Calculated properties

At the r2SCAN+U+rVV10 level, CuAlO5As [P21/m] shows a net magnetic moment of 0.0 μB per atom.

At the r2SCAN+rVV10 level, TiZr2Te2 [I4/mmm] shows a net magnetic moment of 0.0 μB per atom.

At the DFT-r2SCAN level, AlCoLa2O6 [R-3] shows a net magnetic moment of 0.0 μB per atom.

According to r2SCAN+rVV10, Bi4As3Se [Pm] has a net magnetic moment of 0.0 μB per atom.

At the DFT-r2SCAN level, Tl31In(P2O7)8 [P3] shows a net magnetic moment of 0.0 μB per atom.

At the HSEsol level, Lu2Ba3H2O5 [P4/nmm] shows a net magnetic moment of 0.0 μB per atom.

According to r2SCAN+rVV10, ZrNiCuTe2 [P3m1] (remark: the magnetic order is undecided) has a net magnetic moment of 0.0 μB per atom.

According to r2SCAN+U+rVV10, NiWO4 [P2/c] has a net magnetic moment of 0.0 μB per atom.